First-principles data

Q: What does DFT (r2SCAN) give for YNi6Ge4 (R-3m, No. 166)?
A: The D_calc is 8.33 g cm⁻³, the signed distance to the hull of all other phases (positive above) is 141 meV per atom, the cohesive energy E_c is 4.65 eV per atom and the density of states at the Fermi level is 0.73 per eV per atom.

Q: What does DFT (r2SCAN) give for Mo15Se19 (P63/m)?
A: The shear modulus G is 18 GPa and the elastic modulus is 47 GPa.

Q: What does DFT (LDA) give for Ti3AlN (Cmcm, No. 63)?
A: The D_calc is 4.64 g cm⁻³, the signed distance to the hull of all other phases (positive above) is -14 meV per atom and the density of states at the Fermi level is 0.59 per eV per atom.

Task: estimate the DFT (r2SCAN) result for a Rh3SnB(100) slab (Pm-3m, No. 221).
Answer: work function 4.17 eV

Q: What does hybrid DFT (HSE06) give for CaGeO3 (C2/c, No. 15)?
A: The computed E_g is 5.14 eV.

Q: What does RPBE give for a Sc3Pd4(14-50) slab (R-3, No. 148) (remark: on (14−50))?
A: The DFT-RPBE CO2 dissociation barrier starting from the gas-phase molecule is 0.00 eV.

Q: What does DFT (r2SCAN) give for CaCu (Cmcm, No. 63)?
A: The mean formation energy of a set of vacancies is 1.16 eV.

Q: What does r2SCAN+rVV10 give for SrTh2As3 (Immm, No. 71)?
A: The bulk modulus K is 83 GPa.

Task: estimate the DFT (r2SCAN) result for Nd4InSe3 (I4/mmm).
Answer: D_calc 6.83 g cm⁻³, signed distance to the hull of all other phases (positive above) -11 meV per atom and density of states at the Fermi level 0.30 per eV per atom

Task: estimate the r2SCAN+rVV10 result for the (001) surface of Ag2CdSnTe4 (I-42m).
Answer: surface energy per unit area 0.30 J m⁻²

Task: estimate the r2SCAN+U (on a learned potential's structures, which DFT didn't relax again where its forces were small, with any size correction from that potential's own relaxations) result for chrysoberyl (BeAl2O4).
Answer: hydrogen interstitial migration energy along the most favorable pathway 0.287 eV

Task: estimate the r2SCAN+rVV10 result for the (110) surface of CdSiP2 (I-42d).
Answer: E_vac − E_CBM (semilocal DFT) 4.05 eV and ionisation energy I at the semilocal level 5.58 eV

Task: estimate the DFT (r2SCAN) result for Sc7Pd2Te2 (Imm2, No. 44).
Answer: average volume per atom 22.5 A^3/atom

Task: estimate the HSE06+D3 result for ZnWN2 (P63/mmc).
Answer: formation energy -0.41 eV per atom

Q: What does DFT (r2SCAN) give for a Cr4Re(312) slab (I4/m, No. 87)?
A: The work function is 4.09 eV.

Task: estimate the DFT (r2SCAN) result for a Sc3TaRu4(001) slab (I4/mmm, No. 139).
Answer: surface energy per unit area 2.58 J m⁻²

Task: estimate the r2SCAN, against HSE06's band edges result for the Na interstitial (Na_{i}) in K2NiF4-type Ca2SiO4.
Answer: E_C − E_D 0.32 eV and deepest defect energy level (above the VBM or below the CBM, whichever is closer) 0.32 eV

Q: What does r2SCAN+rVV10 give for LaSF (P4/nmm)?
A: The net magnetic moment μ is 0.00 μ_B/atom.

Q: What does r2SCAN+rVV10 give for Co2Ta9S6 (P-62m, No. 189)?
A: The average volume per atom is 17.6 A^3/atom.

Q: What does r2SCAN+rVV10 give for Rh3Cu2Sb (P-62m, No. 189)?
A: The shear modulus G is 85 GPa and the elastic modulus is 224 GPa.

Q: What does r2SCAN+rVV10 give for Ba5In4Bi5 (P4nc)?
A: The bulk modulus K is 34 GPa.

Q: What does r2SCAN+rVV10 give for a V5B6(111) slab (Cmmm, No. 65)?
A: The work function is 4.73 eV.

Q: What does r2SCAN+rVV10 give for Ca2Cu6P5 (I4/mmm, No. 139)?
A: The bulk modulus K is 110 GPa.

Q: What does r2SCAN+rVV10 give for the (211) surface of LiPdIn4 (I4/mcm)?
A: The surface energy per unit area is 0.80 J m⁻².